Calculated properties

Calculations on tantalum(IV) oxide in I4_1/amd with r²SCAN+rVV10 yield a magnetic moment of 0.00 μB per atom.
Calculations on argentic oxide in I4_1/acd with r2SCAN yield a magnetic moment of 0.00 μB per atom.
With r²SCAN+rVV10, we obtain for RbKPtTe2 in Imm2 a magnetic moment of 0.00 μB per atom.
With r2SCAN, we obtain for KSe in P63/m a magnetic moment of 0.00 μB per atom.